RhCoSe4 in P2/m by r2SCAN => ρ_calc 7.15 g/cm3, formation energy ΔE_cp relative to the most competing phases 17 meV atom⁻¹, crystal binding energy relative to isolated atoms 3.79 eV per atom, total DOS at the Fermi energy 0.31 per eV per atom
Gd2CaO4 in Cmcm by r2SCAN => ρ_calc 6.76 g/cm3, formation energy ΔE_cp relative to the most competing phases 92 meV atom⁻¹, crystal binding energy relative to isolated atoms 6.56 eV per atom
Ra in Im-3m by r2SCAN => ρ_calc 5.17 g/cm3, formation energy ΔE_cp relative to the most competing phases 0 meV atom⁻¹, crystal binding energy relative to isolated atoms 1.46 eV per atom, total DOS at the Fermi energy 1.02 per eV per atom [experiment: density 5.5 g/cm³ (bcc, 293 K), cohesive energy 160 kJ/mol (0 K)]
Ca(BH4)2 in P-4m2 by r2SCAN => ρ_calc 1.17 g/cm3, formation energy ΔE_cp relative to the most competing phases 20 meV atom⁻¹, crystal binding energy relative to isolated atoms 3.40 eV per atom [experiment: Ca(BH4)2 (phase not stated): density 1.069 g/cm³]